First-principles data

The (100) surface of tetragonal ZnRh2Nb (space group I4/mmm) (8.1 Å thin film) was studied in LDA (remark: doubtful: it includes the strain energy of another functional's geometry), where its surface energy σ equals 2.65 J/m2.
Within TM, tetragonal ScSrAs (space group P4/nmm) is found to have a density of electronic states g(E) within roughly 0.4 eV on either side of the Fermi level of 0.914 states/eV per atom.
Within HSE06, the (010) surface of monoclinic Ge3Se2Te (space group P2_1/m) (10.1 Å thin film) is found to have an IP of 4.88 eV.
rhombohedral AlMo4Nb2Ti (space group R-3m) was studied in r2SCAN, where its average volume per atom equals 16.1 A^3/atom.
monoclinic AgC2O2 (space group P2_1/c) was studied in HSE06 (remark: doubtful: it includes the strain energy of another functional's geometry), where its E_f equals -0.37 eV/atom.
Sb substituting for Al in B2 IrAl (space group Pm-3m) (1 in 16) was studied in r2SCAN, where its lattice parameter a equals 3.016 Å, its average distance from the dopant site to its 8 nearest neighbors equals 2.645 Å and its change in cell volume per atom equals 2.235 %.
tetragonal Al9Ag2Ti (space group P4/mmm) was studied in r2SCAN, where its density of electronic states g(E) within roughly 0.4 eV on either side of the Fermi level equals 0.390 states/eV per atom.
Within HSE06, SrMg6Al2 (space group P4/mmm) is found to have an average volume per atom of 24.4 A^3/atom.
Within LDA, the (100) surface of Zn5Se2Te3 (space group Imm2) (8.3 Å film) is found to have an IP of 5.58 eV.
N replacing O (next to 2 Ge and 1 Hf) in orthorhombic SnHfGe2O8 (space group Cmmm) (1 out of 32) was studied in BEEF-vdW, where its theoretical largest Eg near the Fermi energy equals 1.470 eV and its theoretical energy gap between occupied and unoccupied states equals 1.470 eV.
Within r2SCAN, cubic MnCr2V (space group F-43m) (remark: doubtful) is found to have an average volume per atom of 13.1 A^3/atom.
tetragonal Al12AgCuPt2Ru2 (space group I4mm) was studied in PBEsol+DMFT, where its maximum long-time d-shell magnetic moment in the paramagnetic phase equals 0.038 μB, its largest instantaneous d-shell moment m_inst equals 1.358 μB and its quasi-particle mass in units of the bare band mass equals 1.024.